{"compound": "bixbyite In2O3", "system": "substitutional Rh on the In site, in its lowest form at each charge", "method": "DD-r2SCAN", "remark": "the supercell may bias an open shell's anisotropy; not checked against measurements", "P_min (q = +1, E_F at VBM), lowest principal value of the elastic dipole tensor P_ij (P > 0 for expansion) [eV]": -8.6, "middle principal elastic dipole moment at charge +1, Fermi level at VBM (sign convention: positive expands the crystal) [eV]": -7.4, "largest principal value of the elastic dipole tensor in charge state +1 with the Fermi level at the VBM (positive for lattice expansion) [eV]": -6.2}
{"compound": "monoclinic ZrO2", "space_group": "#14", "system": "Zn at an interstitial site, in the lowest form on its migration path", "method": "r2SCAN", "remark": "a rival form or path lies close; not checked against measurements", "P_min (q = +2, E_F at VBM), lowest principal value of the elastic dipole tensor P_ij (P > 0 for expansion) [eV]": -0.6, "middle principal elastic dipole moment at charge +2, Fermi level at VBM (sign convention: positive expands the crystal) [eV]": 8.7, "largest principal value of the elastic dipole tensor in charge state +2 with the Fermi level at the VBM (positive for lattice expansion) [eV]": 15.5}
{"compound": "ordered Hf0.5Zr0.5O2", "space_group": "#7", "system": "oxygen divacancy, an ordered alloy, in its lowest form at each charge", "method": "DD-r2SCAN", "remark": "not checked against measurements", "lowest principal value of the force dipole tensor at defect charge q = 0 (positive when it dilates the crystal) [eV]": -9.1, "second-largest principal component of the elastic dipole tensor for charge state 0 (positive if the defect expands the lattice) [eV]": -3.8, "largest eigenvalue of the defect force-dipole tensor at charge 0 (positive when the defect expands the lattice) [eV]": -2.8}
{"compound": "zinc-blende AlAs", "space_group": "F-43m", "system": "interstitial Cl, in the lowest form on its migration path", "method": "r2SCAN", "remark": "not checked against measurements", "P_min (q = +1, E_F at VBM), lowest principal value of the elastic dipole tensor P_ij (P > 0 for expansion) [eV]": 5.3, "middle principal elastic dipole moment at charge +1, Fermi level at VBM (sign convention: positive expands the crystal) [eV]": 6.3, "largest principal value of the elastic dipole tensor in charge state +1 with the Fermi level at the VBM (positive for lattice expansion) [eV]": 20.9}
{"compound": "corundum (Al2O3)", "system": "Mg at an interstitial site, in the lowest form on its migration path", "method": "HSE06", "remark": "not checked against measurements", "P_min (q = +2, E_F at VBM), lowest principal value of the elastic dipole tensor P_ij (P > 0 for expansion) [eV]": 5.9, "middle principal elastic dipole moment at charge +2, Fermi level at VBM (sign convention: positive expands the crystal) [eV]": 5.9, "largest principal value of the elastic dipole tensor in charge state +2 with the Fermi level at the VBM (positive for lattice expansion) [eV]": 39.8}
{"compound": "o-HfO2", "space_group": "#29", "system": "substitutional C on the O site next to substitutional C on the O site, in its lowest form at each charge", "method": "r2SCAN", "remark": "not checked against measurements", "lowest principal value of the force dipole tensor at defect charge q = 0 (positive when it dilates the crystal) [eV]": -5.4, "second-largest principal component of the elastic dipole tensor for charge state 0 (positive if the defect expands the lattice) [eV]": 10.4, "largest eigenvalue of the defect force-dipole tensor at charge 0 (positive when the defect expands the lattice) [eV]": 23.5}
{"compound": "Si", "system": "N substitutional, in its lowest form at each charge", "method": "r2SCAN", "lowest principal value of the force dipole tensor at defect charge q = 0 (positive when it dilates the crystal) [eV]": -16.8, "second-largest principal component of the elastic dipole tensor for charge state 0 (positive if the defect expands the lattice) [eV]": -16.8, "largest eigenvalue of the defect force-dipole tensor at charge 0 (positive when the defect expands the lattice) [eV]": -0.3}
{"compound": "L12 Al3Sc", "system": "substitutional Si on the Al site", "method": "RPBE", "remark": "not checked against measurements", "P_min, lowest principal value of the elastic dipole tensor P_ij (P > 0 for expansion) [eV]": -2.3, "second-largest principal component of the elastic dipole tensor (positive if the defect expands the lattice) [eV]": -2.3, "elastic dipole tensor, max. principal value (> 0 for expansion) [eV]": -0.7}